NaHCN2 in Pbcm, neutral N-on-C antisite, 40-atom cell, from the pure elements; DFT (r2SCAN); formation energy: 2.52 eV
monoclinic Hg2Zn4SeTe5 in Cm, no. 8, neutral Zn vacancy (VZn) (site 3 of 4), 36-atom cell, chemical potentials of the pure elements; DFT (r2SCAN); formation energy: 2.48 eV
tetragonal MnFe2CoNi8 in P4/mmm, no. 123, neutral Fe vacancy (VFe), 48-atom cell, chemical potentials of the pure elements; DFT (r2SCAN); formation energy: 2.29 eV
cubic Sr2CoNbO6 in Fm-3m, no. 225, neutral Sr antisite on the Nb site (SrNb), 40-atom cell, chemical potentials of the pure elements; DFT (PBEsol) (remark: doubtful); formation energy: 7.39 eV
trigonal Zr2N2Te in P-3m1, no. 164, neutral Te antisite on the Zr site (TeZr), 30-atom cell, chemical potentials of the pure elements; DFT (PBEsol); formation energy: 6.20 eV
triclinic ZnIn3AsSe4 in P1, no. 1, neutral Se vacancy (VSe) (site 4 of 4), 36-atom cell, chemical potentials of the pure elements; DFT (PBEsol); formation energy: 1.98 eV
TaW3S5Se3 in Pm, neutral S vacancy (site 5 of 5), 24-atom cell, from the pure elements; HSE06+D3(BJ) (remark: doubtful: it includes the strain energy of another functional's geometry); formation energy: 3.54 eV
trigonal LiAcSbH in P3m1, no. 156, neutral Ac interstitial (Ac_i), 32-atom cell, chemical potentials of the pure elements; r2SCAN+D4; formation energy: 6.72 eV
orthorhombic MoCuAl2 in Cmmm, no. 65, neutral Mo vacancy (VMo), 32-atom cell, chemical potentials of the pure elements; DFT (r2SCAN); formation energy: 1.35 eV
orthorhombic BaGa2Se2Te2 in Cccm, no. 66, neutral Ba vacancy (VBa), 42-atom cell, chemical potentials of the pure elements; hybrid DFT (HSE06) (remark: doubtful: it includes the strain energy of another functional's geometry); formation energy: 7.13 eV
BaScAsO5 in C2/c, neutral Ba interstitial, 32-atom cell, from the pure elements; r2SCAN+D3(BJ)-ATM; formation energy: 0.60 eV
rhombohedral NaLi2BiBr6 in R3, no. 146, neutral Bi antisite on the Li site (BiLi) (site 1 of 2), 40-atom cell, chemical potentials of the pure elements; MACE-MPA-0 (machine-learned potential); formation energy: 3.67 eV
Ta2NbN3 in P63/mmc, neutral N vacancy (next to 6 Ta), 48-atom cell, from the pure elements; DFT (PBEsol); formation energy: 3.59 eV
triclinic Pt2Au2Cu3 in P-1, no. 2, neutral Cu antisite on the Au site (CuAu), 28-atom cell, chemical potentials of the pure elements; DFT (PBEsol); formation energy: -0.17 eV
trigonal TaMo2N3 in P-31m, no. 162, neutral N vacancy (VN), 36-atom cell, chemical potentials of the pure elements; DFT (r2SCAN); formation energy: 2.27 eV
Sc2Hf2N3 in P-1, neutral Hf vacancy, 28-atom cell, from the pure elements; SevenNet-l3i5 (machine-learned potential); formation energy: 2.80 eV